Simulation summary

Formula; Case; Method; Remark; Result
fragmentation of a C6 chain adsorbed on Mo(110) into 2 surface-bound CCC species; chain-C6: a chain of bare carbon atoms; harmonic transition-state theory on optB88-vdW//rev-vdW-DF2; the same calculation in rev-vdW-DF2 missed its lab check on barriers; "log10 of the forward rate constant in s⁻¹ (200 °C) 0.2; log10 of the forward rate constant in s⁻¹ (300 °C) 2.5; log10 of the forward rate constant in s⁻¹ (400 °C) 4.2; log10 of the backward rate constant in s⁻¹ (300 °C, per site at unit coverages) 0.3"
conversion of surface-bound Me-amd and HCOOH into surface-bound HMe-amd and HCOO on ruthenium (0001); HMe-amd: N,N'-dimethylacetamidine, Me-amd: N,N'-dimethylacetamidinate; harmonic transition-state theory on rev-vdW-DF2; this method missed its lab check on barriers; "log10 of the forward rate constant in s⁻¹ (200 °C, per site at unit coverages) 10.2; log10 of the forward rate constant in s⁻¹ (300 °C, per site at unit coverages) 10.3; log10 of the forward rate constant in s⁻¹ (400 °C, per site at unit coverages) 10.4; log10 of the backward rate constant in s⁻¹ (300 °C, per site at unit coverages) 6.2"
decomposition of surface-bound CH₃CCHC to surface-bound CH₂CCHC and hydrogen adatom on Rh(111); -; harmonic transition-state theory on rev-vdW-DF2; this method missed its lab check on barriers; "log10 of the forward rate constant in s⁻¹ (200 °C) 9.1; log10 of the forward rate constant in s⁻¹ (300 °C) 9.7; log10 of the forward rate constant in s⁻¹ (400 °C) 10.1; log10 of the backward rate constant in s⁻¹ (300 °C, per site at unit coverages) 7.5"
the reaction IrH(CO)3* → IrH(CO)2* + CO* on Ir(111); -; harmonic transition-state theory on r²SCAN+rVV10//rev-vdW-DF2; the same calculation in rev-vdW-DF2 missed its lab check on barriers; "log10 of the forward rate constant in s⁻¹ (200 °C) 12.5; log10 of the forward rate constant in s⁻¹ (300 °C) 12.6; log10 of the forward rate constant in s⁻¹ (400 °C) 12.6; log10 of the backward rate constant in s⁻¹ (300 °C, per site at unit coverages) 7.5"